Crystal, Space group, Functional, Formation energy referenced to the C2/m phases of Bi₂Sb₂STe₅ and Bi₂Sb₂SSe₅ [meV/atom]
Bi₂Sb₂STe₂Se₃, Cm, PBE+D3(BJ), -9.785